Within r²SCAN+rVV10, C12H15O2S4Sb (P-1) is found to have a formation energy from the elements of -0.1 eV/atom.
Within r²SCAN+rVV10, C5H12BrNO (P21/m) is found to have a formation energy from the elements of -0.3 eV/atom.
Within DFT (r2SCAN), ZrRh2Si2 (I4/mmm) is found to have a formation energy from the elements of -1.1 eV/atom.
C13H11FeNO (P-1) was studied in r²SCAN+rVV10, where its formation energy from the elements equals 0.0 eV/atom.
Within DFT (r2SCAN), Tl3IrF6 (Immm) is found to have a formation energy from the elements of -1.8 eV/atom.
Within DFT (r2SCAN), Sc11Mg9Ni4 (Cmmm) is found to have a formation energy from the elements of -0.2 eV/atom.
KIn2I3 (I4/mmm) was studied in r²SCAN+rVV10, where its formation energy from the elements equals -0.9 eV/atom.
Within r²SCAN+U, Pu(PO4)F (Pnma) is found to have a formation energy from the elements of -3.2 eV/atom.
La6Ru2Zn (C2/m) was studied in DFT (r2SCAN), where its formation energy from the elements equals -0.2 eV/atom.
Within DFT (r2SCAN), Y3SbS2 (P-3m1) is found to have a formation energy from the elements of -1.9 eV/atom.
BaAuI6 (P-1) was studied in r²SCAN+rVV10, where its formation energy from the elements equals -0.7 eV/atom.
Mg3TeO6 (P21/c) was studied in DFT (r2SCAN), where its formation energy from the elements equals -2.3 eV/atom.
ScZr2Al (I-4m2) was studied in DFT (r2SCAN), where its formation energy from the elements equals -0.3 eV/atom.
Within DFT (r2SCAN), Zr3C (R-3m) is found to have a formation energy from the elements of -0.5 eV/atom.
ScZrAu (Cmcm) was studied in DFT (r2SCAN), where its formation energy from the elements equals -0.5 eV/atom.
CaRuZn3 (Cmcm) was studied in DFT (r2SCAN), where its formation energy from the elements equals -0.2 eV/atom.
SrCa2Ag (P4/mmm) was studied in DFT (r2SCAN), where its formation energy from the elements equals -0.1 eV/atom.
Within DFT (r2SCAN), Y2W2Si2C (C2/m) is found to have a formation energy from the elements of -0.6 eV/atom.
Ba2YMoO6 (P21/c) was studied in r²SCAN+U, where its formation energy from the elements equals -3.1 eV/atom.
Cr(OH)3 (R-3) was studied in r²SCAN+U, where its formation energy from the elements equals -1.6 eV/atom. In the lab, Cr(OH)3 (phase not stated) shows a formation enthalpy of -247.1 kcal/mol (298 K).
Within r²SCAN+U+rVV10, FeAuI4 (I-4) is found to have a formation energy from the elements of -0.1 eV/atom.
Ti2VMo3 (Cmmm) was studied in DFT (r2SCAN), where its formation energy from the elements equals 0.0 eV/atom.
Within DFT (r2SCAN), AmZr2F12 (C2/m) is found to have a formation energy from the elements of -3.9 eV/atom.
Ce2GeNbN5 (Cmc21) was studied in DFT (r2SCAN), where its formation energy from the elements equals -1.2 eV/atom.
C15H17N3O2 (P21) was studied in r²SCAN+rVV10, where its formation energy from the elements equals -0.1 eV/atom.
Within DFT (r2SCAN), MgRhZn4 (F-43m) is found to have a formation energy from the elements of -0.3 eV/atom.
CH7N9 (P21/c) was studied in r²SCAN+rVV10, where its formation energy from the elements equals 0.0 eV/atom.
Within DFT (r2SCAN), HfCuGa (P-6m2) is found to have a formation energy from the elements of -0.4 eV/atom.
LaCuZn (C2/m) was studied in DFT (r2SCAN), where its formation energy from the elements equals -0.3 eV/atom.
WCoPt2 (I4/mmm) was studied in DFT (r2SCAN), where its formation energy from the elements equals -0.2 eV/atom.
Within r²SCAN+rVV10, Na2AgGdBr6 (C2) is found to have a formation energy from the elements of -1.6 eV/atom.
Ra2SrUO6 (P21/c) was studied in DFT (r2SCAN), where its formation energy from the elements equals -3.3 eV/atom.